DFT results

Calculations on gaseous Bi(NH2)3 (name: triamidobismuth) with ωB97X-D3(BJ) yield a Hirshfeld charge of the bismuth atom of 0.54 e and a Hirshfeld partial charge of each amido group of -0.18 e.

With transition-state theory on ωB97M-V//r2SCAN+rVV10, we obtain for the reaction Mo(CO)6 → Mo(CO)5* + CO at a full inhibitor layer of CF3COOH (bound by CF3COOH + OH* → C2O2F3* + H2O; 3.4 per nm²), less one molecule per cell, on amorphous SiO2 with 4.1×10¹⁴ OH/cm² (1.45 nm² cell, gas at 10 Pa) (remark: not checked against measurements; one patch of a glass that a learned potential made; the slab has a lower form; with estimated vibrations) an Arrhenius Ea of the reaction from the adsorbed state at 250 °C of 1.31 eV, a log10[k(250 °C)/s⁻¹] for the adsorbed precursor state reacting of -0.4, a log10 of the reverse rate constant in s⁻¹ at 250 °C of 7.4, an Ea,des of the gaseous product at 250 °C (Arrhenius) of 0.12 eV, a log10 k in s⁻¹ for the product desorption step at 250 °C of 12.4 and a log10 of the reactive uptake coefficient at 250 °C of -11.2.

With detailed balance with unit sticking on rev-vdW-DF2, we obtain for CO on Si-terminated Mo3Si(110) (remark: this method missed its lab check on binding energies) a desorption rate constant at 200 °C, log10(k/s⁻¹) of -1.4, a desorption rate constant at 300 °C, log10(k/s⁻¹) of 1.5 and a desorption rate constant at 400 °C, log10(k/s⁻¹) of 3.6.

Calculations on an inhibitor layer of 1,2-ethanedithiol (bound by ethanedithiol + OH* → C2H5S2* + H2O) on amorphous HfO2 with 6.7×10¹⁴ OH/cm² (1.19 nm² cell) with rev-vdW-DF2//r2SCAN+rVV10 (remark: r2SCAN+rVV10 missed its lab check on layers' densities and losses; one patch of a glass that a learned potential made; the full layer is unfavourable at 200 °C and 100 Pa) yield a differential adsorption reaction energy per molecule, 2.5 → 3.3 molecules/nm² (negative = exothermic) of 0.22 eV and a differential adsorption reaction energy per molecule, 3.3 → 4.2 molecules/nm² (negative = exothermic) of 0.79 eV.

Calculations on the recoil ejection of SiCl3 from the surface of Si0.5Ge0.5(100)(2×1) with one H at each end of every dimer, after taking up 2.4 × 10¹⁴ HCl/cm² (kick along the outward normal to the group SiCl3 as a whole, which has 1 Si-Ge bond to the surface and whose Si lies 1.08 Å below the highest atom, 1.22 nm² cell at 0 K) with DFT-r2SCAN (remark: on a coarse k-mesh that may miss the band edges) yield a theoretical electronic band gap of the surface slab before the recoil impulse of 1.84 eV.

With ωB97M-V/C-PCM//B3LYP-D4, we obtain for F⁻-promoted Si–O bond hydrolysis of the SiO2 cluster model Si(OSiH3)(OH)2-OSiH3 in water (3 further explicit waters, etchant at 1 mol/L, an alternative to the lowest path found, associative path) (remark: this method missed its lab check) a maximum Gibbs energy rise from the reactants or any minimum to a later transition state at 25 °C of 68.7 kJ mol⁻¹.

Calculations on H-phase AlTi2C with TASK (remark: not checked against measurements) yield a ρλ along the a axis at constant λ of 12.3 ×10⁻¹⁶ Ω m², a ρ₀λ product along c (constant mean free path approximation) of 48.5 ×10⁻¹⁶ Ω m² and a (ρ₀λ)_avg, average over transport directions, constant mean free path of 16.4 ×10⁻¹⁶ Ω m².

Calculations on an O atom (bonded to 2 In and 2 Zn at 2.03 to 2.19 Å) in low-density non-crystalline InGaZnO4 (mass density 5.53 g/cm³) (defect-free, quenched sample 7) with LAK on r2SCAN geometries (remark: such values missed their lab check; a learned potential made the glass) yield an electric quadrupole coupling constant C_Q of the O-17 nucleus of -3.41 MHz.

Calculations on v_{As} in zinc-blende GaAs (space group F-43m, #216) (charge +2, spin 1/2, about C3v symmetry, nucleus: Ga with 4 As at 2.45 to 2.48 Å, 3.82 Å from the atom with the most spin, mean of 3 alike) with r2SCAN on HSE06 geometries (remark: this charge is never the stable one; the isotropic part lacks core polarization; in a test radical the isotropic part was over 25% off the all-electron value) yield a ⁶⁹Ga isotropic hyperfine coupling of 18.1 MHz and a b(⁶⁹Ga) (axial hf term, A∥ = a + 2b) of 1.86 MHz.

Calculations on orthorhombic antipolar HfO2 (space group No. 61, Pbca) containing zirconium on 50% of its cation sites (stress-free, one quasi-random Hf16Zr16O64 cell) with r2SCAN+rVV10 yield a unit-cell volume per cation site of 33.26 Å^3.

With r2SCAN+rVV10, we obtain for O2 adsorbed on a free monolayer of WS2 (coverage 0.72 per nm², intact) (remark: not checked against measurements) a binding energy to the surface (negative if bound) of -0.11 eV.

Calculations on the gas-phase dissociation Zn(CH2tBu)Cl → Zn(CH2tBu) + Cl with B2GP-PLYP-D3(BJ)//ωB97X-D3(BJ) (remark: not checked against measurements) yield a bond dissociation energy at 0 K of 4.61 eV.